compound & case & theory & remark & result \\
\hline
reaction Ru(chd)(CO)3(g) + 3 N2O(g) → Ru(s) + C6H6(g) + 3 CO2(g) + H2(g) + 3 N2(g) & chd: 1,3-cyclohexadiene & r2SCAN+rVV10//rev-vdW-DF2 & this method missed its lab check, putting depositions too far uphill & electronic reaction energy -8.04 eV; reaction free energy with each gas at 1 bar (200 °C) -10.83 eV; reaction free energy with each gas at 1 bar (300 °C) -11.34 eV; reaction free energy with each gas at 1 bar (400 °C) -11.85 eV \\
Al/Rh-terminated RhAl(110) with adsorbed O$_{2}$ & - & detailed balance with unit sticking on RPBE//rev-vdW-DF2 & the same calculation in rev-vdW-DF2 missed its lab check on binding energies; some starts fell apart, so it may be short-lived & log10 of the desorption rate constant in s⁻¹ (200 °C) 9.6; log10 of the desorption rate constant in s⁻¹ (300 °C) 10.7; log10 of the desorption rate constant in s⁻¹ (400 °C) 11.6 \\